Formula	Symmetry	System	Functional	Result
BaMgAg2Au	Imm2, #44	-	DFT (r2SCAN)	states at the Fermi level per eV per atom of its element (Ba 5d) 0.84; states at the Fermi level per eV per atom of its element (Ag 4d) 0.037; states at the Fermi level per eV per atom of its element (Au 5d) 0.056
LaIr6Sn4	P-6m2	193Ir Mössbauer spectrum	DFT (r2SCAN)	mean isomer shift against Ir metal -1.37 mm/s
Pd12Cu3In	P4/mmm, #123	-	DFT (r2SCAN)	unscreened plasma energy of free electrons 5.36 eV; least unscreened plasma energy over polarisations 5.14 eV; plasmonic quality −ε1/ε2 at 633 nm 0.69; sunlight absorbed by an opaque piece 28 %; daylight through a 10 nm film 25 %; width of hyperbolic range 0.00 eV
Ba2CdSbP	P21/m	-	r²SCAN + spin-orbit coupling	valence spin splitting 0.00 meV; valence spin splitting coefficient α 0.00 eV Å; conduction spin splitting 0.00 meV; conduction spin splitting coefficient α 0.00 eV Å